{"compound": "epsilon-Ni3N", "system": "+1.2% biaxial strain in the (10-10) plane", "method": "r2SCAN", "lowest optical phonon at the zone centre (negative if imaginary) [cm⁻¹]": 137.7}
{"compound": "TiIrCdAl", "space_group": "F-43m", "method": "rVV10", "bulk modulus [GPa]": 152}
{"compound": "Ba2AgAuSb2", "space_group": "Pc", "method": "HSE06", "calculated band gap [eV]": 0.34}
{"compound": "ScSbO4", "space_group": "Cmmm", "method": "PET-OMAD-S (machine-learned potential)", "lowest optical phonon at the zone centre (negative if imaginary) [cm⁻¹]": 61.38, "mean lattice thermal conductivity at 300 K [W/(m K)]": 28.74, "mean lattice thermal conductivity at 300 K with a single isotope of each element [W/(m K)]": 28.90}